First-principles data

We ran DD-PBE0 on HSE06 geometries on the Si(Hf)-Si(Hf) associate in orthorhombic hafnium oxide (HfO₂) in Pca2₁ (charge +1, spin 1/2, about C1 symmetry, nucleus: Si with 4 O at 1.64 to 1.67 Å, part of the defect, 2.84 Å from the atom with the most spin) (remark: a lower, rearranged state exists; the electron may be partly the host's own) and found that its net spin on the atom (in its Voronoi cell) is -0.003 electrons.
When the point defect Au(Si) in 4H-SiC (4H polytype, charge 0, spin 3/2, on the hexagonal site of Si, about C3v symmetry, nucleus: C with 3 Si at 1.85 Å and 1 Au at 2.13 Å, 2.13 Å from the atom with the most spin) is calculated with r2SCAN on HSE06 geometries, the net spin on the atom (in its Voronoi cell) is 0.374 electrons.
We ran DFT-HSE06 on Mn on Ge's site in diamond-cubic Ge in Fd-3m (at the measured lattice, charge -1, spin 2, about Cs symmetry, nucleus: Ge with 4 Ge at 2.42 to 2.46 Å, 4.06 Å from the atom with the most spin, mean of 2 alike) and found that its net spin on the atom (in its Voronoi cell) is 0.012 electrons, its net s spin on the atom (in its PAW sphere) is 0.003 electrons and its net p spin on the atom (in its PAW sphere) is 0.005 electrons.
When the C(Si)-Te(Si) associate in diamond cubic Si (charge +1, spin 1/2, about C3v symmetry, nucleus: Si with 4 Si at 2.35 to 2.36 Å, 3.35 Å from the atom with the most spin, mean of 3 alike) is calculated with DFT-HSE06 (remark: sensitive to the k-mesh), the net spin on the atom (in its Voronoi cell) is 0.031 electrons, the net s spin on the atom (in its PAW sphere) is 0.003 electrons, the net p spin on the atom (in its PAW sphere) is 0.011 electrons and the net d spin on the atom (in its PAW sphere) is 0.001 electrons.
When the F(O)-La(Zr) associate in ordered Hf₀.₅Zr₀.₅O₂ in Pc (polar orthorhombic phase, Hf and Zr in alternate (001) planes, charge -1, spin 1/2, on the O site with 1 Hf and 2 Zr at a mean 2.11 Å, about C1 symmetry, nucleus: Zr with 6 O at 2.11 to 2.42 Å and 1 F at 2.17 Å, with the most spin) is calculated with PBEsol on HSE06 geometries (remark: this charge is never the stable one), the net spin on the atom (in its Voronoi cell) is 0.360 electrons.
We ran DD-PBE0 on HSE06 geometries on the point defect Irᵢ in beta-Si₃N₄ in P6₃/m (charge +2, spin 1/2, about Ci symmetry, nucleus: Si with 4 N at 1.70 to 1.78 Å, 2.84 Å from the atom with the most spin, mean of 2 alike) and found that its net spin on the atom (in its Voronoi cell) is -0.001 electrons.